{"compound": "RhCsSe2", "space_group": "#160", "system": "(11-20)-oriented surface, film 5.8 angstroms in thickness", "method": "MS-PBEl", "electron affinity [eV]": 2.80}
{"compound": "GaAg2BO4", "space_group": "#82", "system": "(100)-oriented surface, film 9.7 angstroms in thickness", "method": "DFT-PBEsol", "electron affinity [eV]": 4.85}
{"compound": "SnPdS4", "space_group": "#10", "system": "2D form, 2 layers thick", "method": "r2SCAN+D3(BJ)", "electron affinity [eV]": 5.55}
{"compound": "RbSb", "space_group": "#14", "system": "(010)-oriented surface, film 10.7 angstroms in thickness", "method": "WC", "electron affinity [eV]": 2.42}
{"compound": "PbMgSSe", "space_group": "#187", "system": "(11-20)-oriented surface, film 8.0 angstroms in thickness", "method": "DFT (LDA)", "electron affinity [eV]": 3.72}
{"compound": "Al4GaP2As3", "space_group": "#119", "system": "(100)-oriented surface, film 7.9 angstroms in thickness", "method": "DFT-HSE06", "electron affinity [eV]": 4.05}
{"compound": "Al2In3PSb4", "space_group": "#160", "system": "(11-20)-oriented surface, film 4.4 angstroms in thickness", "method": "DFT-HSE06", "electron affinity [eV]": 3.46}
{"compound": "Ga6Se5S", "system": "Te dopant on a Se site (TeSe) (site 4 of 5) in a sheet, sublattice concentration 1/15", "method": "EV93", "remark": "doubtful", "electron affinity [eV]": 3.23}
{"compound": "copper germanate (CuGeO3)", "space_group": "#12", "system": "2D form, number of layers: 1", "method": "HSE06+D3", "remark": "not the ground state", "electron affinity [eV]": 4.63}
{"compound": "baddeleyite-type scandium oxyfluoride", "system": "(010)-oriented surface, film 7.7 angstroms in thickness", "method": "DFT-r2SCAN", "electron affinity [eV]": 0.83}
{"compound": "Sn3S4Se2", "system": "neutral antisite S on the Se sublattice (SSe) in a sheet, 36-atom supercell", "method": "r2SCAN+D3(BJ)", "remark": "doubtful", "electron affinity [eV]": 5.12}
{"compound": "tristrontium dibismuthide (Sr3Bi2)", "space_group": "#164", "system": "(11-20)-oriented surface, film 14.1 angstroms in thickness", "method": "r2SCAN+SOC", "electron affinity [eV]": 2.89}
{"compound": "NiGeO3", "space_group": "#148", "system": "(11-20)-oriented surface, film 7.4 angstroms in thickness", "method": "HSE03", "electron affinity [eV]": 4.57}
{"compound": "LaCaPTe", "space_group": "#160", "system": "(11-20)-oriented surface, film 15.1 angstroms in thickness", "method": "DFT (LDA)", "electron affinity [eV]": 3.51}
{"compound": "potassium tetrachloroferrate(III) (KFeCl4)", "space_group": "#14", "system": "(001)-oriented surface, film 4.9 angstroms in thickness", "method": "HSEsol", "electron affinity [eV]": 4.74}
{"compound": "InAuTe2", "space_group": "#121", "system": "(001)-oriented surface, film 6.9 angstroms in thickness", "method": "DFT-PBEsol", "electron affinity [eV]": 4.06}
{"compound": "RuSr3C4", "space_group": "#12", "system": "(010)-oriented surface, film 7.5 angstroms in thickness", "method": "DFT-PBEsol", "electron affinity [eV]": 1.03}
{"compound": "RhFeS4", "space_group": "#14", "system": "(001)-oriented surface, film 11.0 angstroms in thickness", "method": "DFT-r2SCAN", "electron affinity [eV]": 4.76}
{"compound": "ReMoS4", "space_group": "#8", "system": "2D form, 2 layers thick", "method": "rVV10", "remark": "doubtful", "electron affinity [eV]": 4.63}
{"compound": "double perovskite strontium cobalt tungstate", "space_group": "#87", "system": "(100)-oriented surface, film 11.0 angstroms in thickness", "method": "DFT-HSE06", "remark": "not the ground state; doubtful: this k-mesh is coarse for a metal", "electron affinity [eV]": 3.36}
{"compound": "cesium strontium bromide (CsSrBr3)", "space_group": "#161", "system": "(11-20)-oriented surface, film 8.4 angstroms in thickness", "method": "SCAN+rVV10", "electron affinity [eV]": 1.97}
{"compound": "ZnMgO2", "system": "(001) surface slab, around 12 Å thick, {110} surface in the parent cubic setting, substitutional Cd on the outermost Zn sites", "method": "DFT (LDA)", "electron affinity [eV]": 4.12}
{"compound": "Hg3S2Te", "space_group": "#9", "system": "(010)-oriented surface, film 6.5 angstroms in thickness", "method": "DFT-r2SCAN", "electron affinity [eV]": 4.33}
{"compound": "RaS2", "space_group": "#15", "system": "(010)-oriented surface, film 9.6 angstroms in thickness", "method": "DFT-r2SCAN", "electron affinity [eV]": 2.33}